First-principles data

According to ωB97X-D3(BJ), gaseous La(iPrCp)3 (name: tris(isopropylcyclopentadienyl)lanthanum) has a net Hirshfeld charge on the La atom of 0.51 e, a least positive Hirshfeld charge on one isopropylcyclopentadienyl ligand of -0.20 e and a most positive Hirshfeld charge on one isopropylcyclopentadienyl ligand of -0.14 e.
At the ωB97X-D3(BJ) level, gaseous LaBr2 (name: lanthanum dibromide) shows a net Hirshfeld charge on the La atom of 0.59 e, a per-atom Br Hirshfeld charge of -0.29 e, a spin population (Hirshfeld) of the lanthanum atom of 0.96 and a Hirshfeld ρs per Br atom of 0.02.
At the ωB97X-D3(BJ) level, gaseous LaMe2(OH)⁻ (doublet, anion of: hydroxodimethyllanthanum) shows a net Hirshfeld charge on the La atom of 0.24 e, a Hirshfeld charge on each CH3 ligand of -0.43 e, a Hirshfeld charge on the OH ligand of -0.38 e, a spin population (Hirshfeld) of the lanthanum atom of 0.93, a Hirshfeld spin population of each methyl group bound to the central atom of 0.03 and a Hirshfeld spin on the coordinated OH group of 0.01.
According to ωB97X-D3(BJ), gaseous LaCp⁺ (doublet, cation of: (cyclopentadienyl)lanthanum) has a net Hirshfeld charge on the La atom of 1.05 e, a Hirshfeld charge of the cyclopentadienyl ligand of -0.05 e, a spin population (Hirshfeld) of the lanthanum atom of 0.86 and a Hirshfeld spin population of the cyclopentadienyl (Cp) group of 0.13.
At the ωB97X-D3(BJ) level, gaseous LaO(OH)⁻ (doublet, anion of: hydroxooxolanthanum) shows a net Hirshfeld charge on the La atom of 0.12 e, a Hirshfeld net atomic charge of the lone O substituent at the central La of -0.70 e, a Hirshfeld charge on the OH ligand of -0.42 e, a spin population (Hirshfeld) of the lanthanum atom of 0.99, a Hirshfeld atomic spin population of the lone oxygen atom on the central lanthanum of 0.00 and a Hirshfeld spin on the coordinated OH group of 0.01.
According to ωB97X-D3(BJ), gaseous LaOF⁺ (doublet, cation of: fluorooxolanthanum) has a net Hirshfeld charge on the La atom of 1.57 e, a net Hirshfeld charge on the O atom of -0.27 e, a net Hirshfeld charge on the F atom of -0.30 e, a spin population (Hirshfeld) of the lanthanum atom of 0.05, a spin population (Hirshfeld) of the oxygen atom of 0.94 and a spin population (Hirshfeld) of the fluorine atom of 0.01.
At the ωB97X-D3(BJ) level, gaseous LaMe3⁺ (doublet, cation of: trimethyllanthanum) shows a net Hirshfeld charge on the La atom of 1.15 e, a lowest Hirshfeld charge on a single methyl ligand of -0.20 e, a most positive Hirshfeld partial charge among the CH3 ligands of 0.25 e, a spin population (Hirshfeld) of the lanthanum atom of 0.13, a lowest integrated Hirshfeld spin density on a single CH3 ligand of 0.00 and a highest spin population of a single coordinated methyl group from Hirshfeld analysis of 0.86.
At the ωB97X-D3(BJ) level, gaseous LaCl2(NCO)⁺ (doublet, cation of: dichloro(isocyanato)lanthanum) shows a net Hirshfeld charge on the La atom of 1.25 e, an algebraically smallest Hirshfeld charge of an individual chlorine atom of -0.21 e, a highest Hirshfeld charge on any Cl atom of -0.09 e, a Hirshfeld charge on the isocyanato ligand of 0.04 e, a spin population (Hirshfeld) of the lanthanum atom of 0.00 and a lowest Hirshfeld spin population among the chlorine atoms of 0.00.